First-principles data

the TlCuBiCl<sub>6</sub> (100) surface (C2) (13.8 Å thick film) was studied in PBEsol, where its electron affinity equals 6.21 eV.
Within vdW-DF2, an ultrathin sheet of Hf<sub>4</sub>SSe<sub>6</sub>Te (Cm) (thickness 1 layer) is found to have an electron affinity of 5.12 eV.
Within LDA, a (001)-oriented surface of CuSbS<sub>2</sub> (copper antimony disulphide) (C2/c) (10.6 Å thick film) is found to have an electron affinity of 4.95 eV. In experiments on CuSbS2 (phase not stated), the electron affinity is 3.43 eV (measured ionisation energy minus 300 K indirect gap, XPS and optical absorption).
Within optPBE-vdW, the Rb<sub>2</sub>KOCl (110) surface (Cmcm) (15.8 Å thick film) is found to have an electron affinity of 1.84 eV.
Within PBEsol, the K<sub>2</sub>HOBr (100) surface (P2<sub>1</sub>/m) (6.3 Å thick film) is found to have an electron affinity of 1.12 eV.
Within HISS+SOC, the PbGeTeO<sub>6</sub> (11-20) surface (P312) (5.1 Å thick film) is found to have an electron affinity of 3.09 eV.
Within HSE06, the (010) surface of SrInClBr2 (P21/m) (9.4 Å film) is found to have an electron affinity of 2.02 eV.
A (100)-oriented surface of ZnO (zinc monoxide) (Pbca) (8.2 Å thick film) was studied in r²SCAN, where its electron affinity equals 4.03 eV. Experimentally, ZnO (wurtzite, P63mc) has an electron affinity of 4.35 eV.
the BaCu<sub>2</sub>Te<sub>2</sub> (010) surface (Pnma) (6.6 Å thick film) was studied in LDA, where its electron affinity equals 2.92 eV.
Within HISS, the (100) surface of BaAl2Te4 (P4/nbm) (16.9 Å film) is found to have an electron affinity of 3.46 eV.
Within HSE06, the (001) surface of InMnI3 (C2/m) (10.6 Å film) (remark: not the ground state) is found to have an electron affinity of 2.98 eV.
the spinel manganese(IV) oxide (001) surface (8.0 Å thick film) was studied in r²SCAN (remark: not the ground state), where its electron affinity equals 5.40 eV. Measurements on MnO2 (β, P42/mnm) find an electron affinity of 5.29 eV (pyrolytic, high vacuum after heat treatment).
Within HSE06, the (110) surface of YTaO4 (I41md) (7.3 Å film) is found to have an electron affinity of 2.92 eV.
A (100)-oriented surface of NaCuF<sub>3</sub> (sodium trifluorocuprate) (Pnma) (8.3 Å thick film) was studied in r²SCAN, where its electron affinity equals 5.61 eV.
Within HSE06, the Ga<sub>2</sub>BAs<sub>3</sub> (100) surface (I-4m2) (3.8 Å thick film) is found to have an electron affinity of 3.48 eV.
the InCuGa<sub>2</sub>O<sub>4</sub> (11-20) surface (P-6m2) (6.0 Å thick film) was studied in PBEsol (remark: doubtful: the cells may differ in a second way, such as a distortion that only some of them made, so their differences needn't come from the stated change), where its electron affinity equals 4.67 eV.
Within MS-B86bl, an ultrathin sheet of LuScS<sub>2</sub>Br<sub>2</sub> (Pmm2) (number of layers: 2) (remark: doubtful) is found to have an electron affinity of 4.24 eV.
Within PBEsol, Se on the O site (Se<sub>O</sub>) in a sheet of LaOAt (1 of 8 replaced) is found to have an electron affinity of 3.10 eV.
the CsCl-type caesium hydride (110) surface (Pm-3m) (15.8 Å thick film) was studied in PBEsol (remark: doubtful: the cell, or its vacuum, may be too small for this result), where its electron affinity equals 0.70 eV.
Within optPBE-vdW, a sheet of HfSn2S3Se3 (R3) (3 layers) (remark: doubtful) is found to have an electron affinity of 5.73 eV.
Within r2SCAN+rVV10, the Mn<sub>3</sub>ReO<sub>6</sub> (010) surface (P2<sub>1</sub>/c) (5.2 Å thick film) (remark: not the ground state) is found to have an electron affinity of 4.34 eV.
Within PBEsol, the NdSF (001) surface (P4/nmm) (20.4 Å thick film) is found to have an electron affinity of 5.52 eV.
Within LDA, an ultrathin sheet of CuI (cuprous iodide) is found to have an electron affinity of 3.01 eV.
Within LDA, the HgBi<sub>2</sub> (11-20) surface (P-3m1) (9.0 Å thick film) is found to have an electron affinity of 3.96 eV.